Ni5Pt3 in I-4m2 / optPBE-vdW / calculated E_gap 0.0 eV
chalcopyrite BeCN2 / GLLB-SC / calculated smallest direct gap 6.030 eV
Nb5Mn4Co in P4/mmm / DFT-r2SCAN / mean density of states in a window of roughly ±0.2 eV centred on EF 0.354 states/eV per atom / spin polarisation near the Fermi level 20.74 % / maximum local spin moment 1.653 μB
ZnIn3AsTe4 in P1, P1 atomic arrangement with 39% mixed pairs / PET-OMat-S (machine-learned potential) / atomic volume 34 Å3/atom